First-principles data

r2SCAN gives Re incorporated on the Hf sublattice in baddeleyite-type HfO2 (μ_tot(q = +1) = 2 μB, μ_tot(q = 0) = 3 μB) a configuration-coordinate difference ΔQ between the q = +1 and q = 0 equilibrium geometries of 4.05 amu^½ Å and a ΔR_max between charge states +1 and 0 of 0.37 Å.